compound, symmetry, case, functional, remark, result
Ti₇TaC₄, R3m, "neutral C vacancy (V_{C}) (next to 6 Ti), 24 atoms/cell", DFT-PBEsol, -, electronic DOS in a window of about ±0.4 eV centered on the Fermi energy 0.733 states/eV per atom
FeNi5, Amm2, "Au substituting for Fe, 1 in 6", r²SCAN+rVV10, -, electronic DOS in a window of about ±0.4 eV centered on the Fermi energy 1.054 states/eV per atom; spin polarisation near the Fermi level -71.67 %; total magnetic moment per cell 35.37 μ_B; max. atomic spin moment ms 3.061 μ_B
MnFe₆Ga, P6̄m2, "neutral Ga-on-Fe antisite (Ga_{Fe}) (site 2 of 2), 24 atoms/cell", DFT-HSE06, -, electronic DOS in a window of about ±0.4 eV centered on the Fermi energy 0.361 states/eV per atom; spin polarisation near the Fermi level -44.54 %; total magnetic moment per cell 61.25 μ_B; max. atomic spin moment ms 4.011 μ_B
Ni6Au2Cu2In5, P3m1, "Pt substituting for Ni (site 2 of 6), 1 in 18", DFT-PBEsol, -, electronic DOS in a window of about ±0.4 eV centered on the Fermi energy 0.577 states/eV per atom
Fe₃Co₅, P4mm, "Ru replacing Co (Ru_{Co}) (site 1 of 5), site fraction 1/20", MVS, -, electronic DOS in a window of about ±0.4 eV centered on the Fermi energy 0.754 states/eV per atom; spin polarisation near the Fermi level -64.80 %; total magnetic moment per cell 71.96 μ_B; max. atomic spin moment ms 2.994 μ_B
Pt2Sn3, P63/mmc, "Lu substituting for Sn (10-fold site), 4.17% Lu", DFT-r2SCAN, -, electronic DOS in a window of about ±0.4 eV centered on the Fermi energy 0.306 states/eV per atom
Hf₂Zr₂Co₂In₅, P2/m, "neutral In-on-Hf antisite (In_{Hf}), 33 atoms/cell", DFT-PBEsol, -, electronic DOS in a window of about ±0.4 eV centered on the Fermi energy 0.534 states/eV per atom
Ca₄GeP, P4/mmm, "Cd replacing Ca (Cd_{Ca}), site fraction 1/16", DFT-r2SCAN, -, electronic DOS in a window of about ±0.4 eV centered on the Fermi energy 0.400 states/eV per atom
Ba2Mg4InGa3, P-4m2, "Tl substituting for In, 1 in 4", r²SCAN+SOC, -, electronic DOS in a window of about ±0.4 eV centered on the Fermi energy 0.590 states/eV per atom
IrRhCuSi, F4̄3m, "Li replacing Cu (Li_{Cu}), site fraction 1/8", DFT-r2SCAN, -, electronic DOS in a window of about ±0.4 eV centered on the Fermi energy 0.370 states/eV per atom
α-titanium aluminum carbide 312, -, "Pb replacing Ti (Pb_{Ti}) (6-fold site), site fraction 1/24", BEEF-vdW, -, electronic DOS in a window of about ±0.4 eV centered on the Fermi energy 0.320 states/eV per atom
Hf₂AlSi₂, Immm, "neutral Si vacancy (V_{Si}), 30 atoms/cell", optB88-vdW, -, electronic DOS in a window of about ±0.4 eV centered on the Fermi energy 0.356 states/eV per atom
TiTaNb₂Co₈, P3m1, "Pt replacing Co (Pt_{Co}) (site 4 of 4), site fraction 1/24", DFT-r2SCAN, doubtful, electronic DOS in a window of about ±0.4 eV centered on the Fermi energy 1.189 states/eV per atom; spin polarisation near the Fermi level -19.34 %; total magnetic moment per cell 35.29 μ_B; max. atomic spin moment ms 1.796 μ_B
ordered Hf₀.₈Zr₀.₂S₁.₆Te₀.₄, P3m1, "neutral Zr-on-Hf antisite (Zr_{Hf}) (site 4 of 4), 45 atoms/cell", rVV10, doubtful, electronic DOS in a window of about ±0.4 eV centered on the Fermi energy 0.259 states/eV per atom
MgZnGaAl₂, I4mm, "Hg replacing Al (Hg_{Al}), site fraction 1/10", DFT-r2SCAN, -, electronic DOS in a window of about ±0.4 eV centered on the Fermi energy 0.221 states/eV per atom
CsF₂, I4/mmm, "K replacing Cs (K_{Cs}), with 20% potassium", BEEF-vdW, -, electronic DOS in a window of about ±0.4 eV centered on the Fermi energy 0.879 states/eV per atom
YCuIn, P31m, -, DFT-HSE06, -, electronic DOS in a window of about ±0.4 eV centered on the Fermi energy 0.363 states/eV per atom
CrRu₃, Imm2, -, TM, -, electronic DOS in a window of about ±0.4 eV centered on the Fermi energy 0.979 states/eV per atom
Y₂Sn₃Sb, I4₁/amd, -, DFT (LDA), -, electronic DOS in a window of about ±0.4 eV centered on the Fermi energy 0.379 states/eV per atom
UMoB₄, Cmmm, "Ta replacing U (Ta_{U}), site fraction 1/4", TM, -, electronic DOS in a window of about ±0.4 eV centered on the Fermi energy 0.625 states/eV per atom; spin polarisation near the Fermi level 10.54 %; max. atomic spin moment ms 0.610 μ_B
Y6Si2PTe3, C2/m, -, SG4, -, electronic DOS in a window of about ±0.4 eV centered on the Fermi energy 0.256 states/eV per atom
khatyrkite (Al₂Cu), -, "Cd replacing Cu (Cd_{Cu}), with 25% cadmium", DFT-HSE06, -, electronic DOS in a window of about ±0.4 eV centered on the Fermi energy 0.268 states/eV per atom
La₂Ir₂Cu, C2/m, -, rMS-RPBEl, -, electronic DOS in a window of about ±0.4 eV centered on the Fermi energy 0.595 states/eV per atom
Sr₂Au₃Ga, Pmm2, "neutral Au-on-Ga antisite (Au_{Ga}), 24 atoms/cell", DFT-HSE06, -, electronic DOS in a window of about ±0.4 eV centered on the Fermi energy 0.431 states/eV per atom
PdAgZn₂, Fm3̄m, -, DFT-PBEsol, -, electronic DOS in a window of about ±0.4 eV centered on the Fermi energy 0.311 states/eV per atom
Cu3AsS4, P-43m, "Nb substituting for Cu, 1 in 12", mBEEF, "doubtful: the average over energy may be far from the value at the Fermi level itself, and can even change the other way", electronic DOS in a window of about ±0.4 eV centered on the Fermi energy 0.329 states/eV per atom
ScNiNO, Pmmm, "neutral N vacancy (V_{N}), 32 atoms/cell", vdW-DF2, -, electronic DOS in a window of about ±0.4 eV centered on the Fermi energy 0.310 states/eV per atom; total magnetic moment per cell 0.002 μ_B; max. atomic spin moment ms 1.063 μ_B
Mg₁₄YMn, P6̄m2, -, PBEsol+SOC, -, electronic DOS in a window of about ±0.4 eV centered on the Fermi energy 0.577 states/eV per atom; max. atomic spin moment ms 3.785 μ_B; maximum on-site orbital magnetic moment (absolute value) 0.025 μ_B
Ca₂Cu₄GeAs₃, C222, "Sb replacing As (Sb_{As}) (4-fold site), site fraction 1/9", DFT-HSE06, -, electronic DOS in a window of about ±0.4 eV centered on the Fermi energy 0.201 states/eV per atom
NbWSi₂C₄, P3m1, -, AM05, -, electronic DOS in a window of about ±0.4 eV centered on the Fermi energy 0.368 states/eV per atom
InGa₂Te₄, I4̄, "neutral Ga-on-In antisite (Ga_{In}), 35 atoms/cell", HSE12s, -, electronic DOS in a window of about ±0.4 eV centered on the Fermi energy 0.449 states/eV per atom
Ti₂SbS, R3m, "neutral Sb vacancy (V_{Sb}), 52 atoms/cell", r²SCAN+D3(BJ)-ATM, -, electronic DOS in a window of about ±0.4 eV centered on the Fermi energy 0.647 states/eV per atom